Calculated properties

When YZrFeGe2 in C2/m is calculated with PBEsol (remark: without LO-TO splitting), the highest phonon wavenumber at q = 0 (without LO–TO splitting) is 323 cm-1.
When In3GaP4 in Amm2 is calculated with LDA, the reciprocal of the direction-averaged inverse hole effective mass is 0.108 m_0.
We ran optB88-vdW on GePb5C5Sn in Pmm2 (remark: doubtful: it includes the strain energy of another functional's geometry) and found that its enthalpy of formation is 1.22 eV per atom.
We ran r2SCAN on MnIrO4 in P2/m (-1% biaxial strain in the (100) plane) (remark: doubtful) and found that its density of states N(E) averaged over approximately E_F ± 0.2 eV is 0.349 states/eV per atom, its spin polarization near E_F is 77.12 % and its largest on-site spin moment is 2.798 μB.
We ran HSE06 on Hf3ZrNi4Ga2Sb2 in C2 (uniaxial strain ε = -2.4% along [001]) and found that its lattice parameter a is 8.345 Å, its lattice parameter b is 11.96 Å, its c is 5.811 Å, its density is 9.922 g cm⁻³, its average distance from each atom to its closest neighbor is 2.533 Å and its distance from antimony to the closest atom in its first coordination shell is 2.553 Å.
When Ba2PdO3 in Immm is calculated with vdW-DF-cx, the density of states N(E) averaged over approximately E_F ± 0.2 eV is 0.152 states/eV per atom.
We ran PBEsol on BaCa2Sn in Cmcm and found that its volume is 38.2 Å3/atom.
When Be4FeGe in F-43m is calculated with MACE-MPA-0 (machine-learned potential), the isotropic aggregate V_P is 7.996 km/s, the shear sound speed (polycrystalline) is 4.387 km/s and the Debye temperature from elastic constants is 704.4 K.